Simulation summary

Compound	Symmetry	System	Theory	Electronic density of states near the Fermi level (within about 0.2 eV) [states/eV per atom]
IrRh8	I4/mmm	-	r2SCAN meta-GGA	1.187
calcium palladium antimonide (Ca2Pd6Sb)	C2/m	(100)-oriented surface, 9.5-Å-thick slab	r2SCAN meta-GGA	0.444
intermetallic Hf3RhCu2	-	thin (110)-oriented layer, roughly 9 Å in thickness, a {110} face of the cubic parent, outermost copper substituted with nickel	HSE06 hybrid DFT	0.503
WMo2O6	P42/mnm	(100) surface, 4.9 Å film	HSE03	0.452